First-principles data

the intermediate in the aqueous cleavage of the Y-O bond of Y(OH)2(H2O)-OSi(OH)3 (a cluster model of a silicate of Y) by F⁻ (3 further explicit waters, etchant at 1 mol/L, a path on which the metal first binds the new group; at this point: with the bond whole and a new group other than water on the metal) was studied in B3LYP-D4/C-PCM, where its d(Y–O) for the bond to the leaving group equals 2.298 Å, its Y–F distance to the incoming group equals 2.140 Å and its new bond–leaving group bond angle equals 177 deg.

Within r2SCAN, the Mn_Al–Ti_Al defect pair in aluminum [Fm-3m] (108-site supercell) is found to have a Mn–Ti distance in the lowest-energy configuration found of 3.92 Å.

NF$_3$/wz-ZnO(10-10) (clean) (coverage 0.75 per nm², intact) was studied in r²SCAN+rVV10 (remark: at best metastable, as a reacted form is lower in r2SCAN+rVV10), where its distortion energy of the surface on adsorption equals 0.02 eV, its adsorbate deformation energy equals 0.02 eV, its ΔE$_{int}$ of the deformed adsorbate and slab equals -0.46 eV, its non-local van der Waals contribution to the adsorption energy equals -0.18 eV, its ΔE$_{ZPE}$ on adsorption equals 0.03 eV and its top harmonic vibrational wavenumber of the adsorbate equals 1065 cm^-1.

The reaction Hf-O + CH3OH → Hf-OCH3 + H-O of one molecule with one Hf-O bond in amorphous HfSiO4 (at one 2.02 Å bond picked as typical, with the attacked Hf bonded to 6 O, and the leaving O to 3 Hf at angles of 113° and 147° to the bond) was studied in PBE0-D3(BJ) on r²SCAN+rVV10 geometries (remark: a learned potential made the glass; the attacked bond doesn't fully break), where its calculated transition-state band gap at Γ equals 6.81 eV and its calculated product-state energy gap of the cell at the Gamma point equals 6.46 eV.

The etch step *MgCl + HCl(g) → *MgCl-Cl + H (on 1 O) (HCl splitting its H-Cl bond; once the site has reacted with 1 HCl) on adsorbate-free MgO(100) (1.41 nm² cell) was studied in RPBE//r²SCAN+rVV10 (remark: not checked against measurements), where its binding energy of the reactant to the surface (negative if bound) equals -0.31 eV.

Within rev-vdW-DF2, an ordered monolayer of the phosphonic acid C6H7O3P (R-PO(OH)2 → RPO3H* + H*, R = phenyl, H* on a surface anion) on bare tetragonal SrTiO3(001), SrO-ended (4.95 molecules per nm², 3 per cell) (remark: not checked against measurements) is found to have a per-molecule reaction energy ΔE$_r$ (from the uncoated surface and gaseous reactant, ΔE$_r$ < 0 favorable) of -2.91 eV and a grafting energy per unit area from the vapour onto the ungrafted surface (negative = favourable) of -14.4 eV/nm².

Substitutional Os on the Ga site ($\mathrm{Os_{Ga}}$) in cubic gallium arsenide (charge 0, spin 1/2, about C3v symmetry, nucleus: As with 4 Ga at 2.45 to 2.46 Å, 6.24 Å from the atom with the most spin, mean of 3 alike) was studied in r²SCAN on HSE06 geometries (remark: sensitive to the k-mesh; the isotropic part lacks core polarization; in a test radical the isotropic part was over 25% off the all-electron value), where its isotropic part of the ⁷⁵As hyperfine interaction equals 72.1 MHz and its ⁷⁵As anisotropic hyperfine constant b (A∥ = a + 2b) equals 6.26 MHz.

An O atom (in CO2; bonded to C, and to 2 Hf of the surface) of reacted CO2 (turned into CH2NO2 (with NH2 from the slab, on Hf)) on HfO$_2$(001) (monoclinic, aminated, 3.8 bridging NH$_2$ + 3.8 bridging OH per nm²) (coverage 0.95 per nm²) was studied in r²SCAN+rVV10 (remark: the surface is metastable, as it has a lower form; other products may be lower), where its r(O-C) equals 1.30 Å, its shortest adsorbate–surface O–Hf distance equals 2.20 Å, its d$_{max}$(O–Hf_surf) equals 2.22 Å and its height above the topmost non-hydrogen atom of the adsorbate-free surface equals -0.1 Å.

Within r2SCAN, a Zn atom (bonded to 4 O; 3.64 Å from the defect) at an O vacancy (charge +2; the missing O was bonded to 2 In and 2 Zn; nearest metals Zn at 2.3 Å, Zn at 2.4 Å, In at 2.5 Å, In at 2.6 Å and Zn at 2.9 Å) in amorphous In-Zn oxide (In:Zn = 1:3) (remark: not checked against measurements; a learned potential made the glass; without the cell's charged background, about 0.2 eV higher per unit of positive charge; with the core hole its sign may differ) is found to have an initial-state Zn 1s binding energy relative to the average for zinc in the defect-free film of 0.03 eV and a defect-induced initial-state shift in the Zn 1s binding energy of the same atom of 0.18 eV.

Within RPBE//rev-vdW-DF2, the reaction HCOOH* → CHOH* + O* on Mo(110) with 1.1 toluene per nm² preadsorbed (1.75 nm² cell) (remark: the clean surface's cell may differ in width) is found to have a ΔE$_{TS}$ relative to the clean surface (gas-phase reference for both) of 0.20 eV.

CH$_3$CH(ads) → CH$_2$CH(ads) + H(ads) on HfSi(210) (Si termination, b < c < a setting) was studied in rev-vdW-DF2, where its length of the breaking C-H bond in the transition state equals 1.83 Å, its modulus of the imaginary harmonic frequency of the transition structure on a rigid slab equals 871 cm^-1, its Bader charge on the adsorbate in the transition state (net) equals -1.46 e and its zero-point vibrational energy correction to the forward reaction barrier equals -0.15 eV.

Within HSE06, the Si-Hf pair ($\mathrm{Si_{Al}}$–$\mathrm{Hf_{Al}}$) in θ-alumina (charge -1, spin 1/2, on the Al site with 4 O at a mean 1.77 Å and the Al site with 6 O at a mean 1.93 Å, about Cs symmetry, nucleus: Si with 4 O at 1.68 to 2.11 Å, part of the defect, 2.63 Å from the atom with the most spin) (remark: the isotropic part lacks core polarization) is found to have a weakest principal silicon-29 hyperfine coupling of -14.9 MHz, a ²⁹Si A-tensor principal component of second-largest magnitude of -15.0 MHz and a ²⁹Si HF tensor principal value A$_{ii}$ (largest in magnitude) of -18.1 MHz.

A Si antisite on the C site ($\mathrm{Si_{C}}$) in β-silicon carbide (3C polytype, charge +1, spin 1/2, about Cs symmetry, nucleus: C with 4 Si at 1.85 to 1.91 Å, 3.15 Å from the atom with the most spin, mean of 2 alike) was studied in HSE06, where its ¹³C isotropic hyperfine parameter a$_{iso}$ equals 11.9 MHz, its axial component b of the carbon-13 hyperfine tensor (A∥ = a + 2b) equals 7.68 MHz, its atomic spin population (Voronoi partitioning) equals 0.070 electrons, its s-orbital spin population in the atom's PAW sphere equals 0.003 electrons and its p contribution to the site's PAW-sphere spin magnetisation equals 0.041 electrons.

An O atom (bonded to 3 Zr at 2.00 to 2.39 Å; 1.6 Å from the defect's centre; 2.0 Å into the amorphous ZrO2 from the interface) at an O vacancy (charge +1; spin moment 1 μB; 2.8 Å into the amorphous ZrO2 from the interface) in a stack of ZrO$_2$ on SiO$_2$ (both amorphous) was studied in PBEsol ΔSCF on HSE06 geometries (remark: atoms' shifts narrowly missed their lab check; one small model of the interface; the mean of any spin-split line; includes a wider rearrangement of the stack; atoms move off their sites), where its ΔE$_B$(O 1s) referenced to the average line position inside the a-ZrO$_2$ layer without the defect equals -0.16 eV.

An O atom (bonded to 2 In and 1 Ga; 2.85 Å from the defect) at interstitial H (charge -1; as a hydroxyl; nearest metals In at 2.7 Å, In at 2.8 Å, In at 2.8 Å, In at 3.0 Å and In at 3.0 Å) in a-In–Ga–Zn–O with cation ratio In:Ga:Zn = 10:1:1 was studied in LAK on r²SCAN geometries (remark: such values missed their lab check; a learned potential made the glass; metals trap two of the electrons, and in HSE06 such forms are almost never as stable as charge +1; includes a lasting rearrangement of the glass), where its ¹⁷O C_Q equals 4.69 MHz.

gaseous TiH2I2 was studied in ωB97X-D3(BJ), where its total dipole moment equals 0.07 D.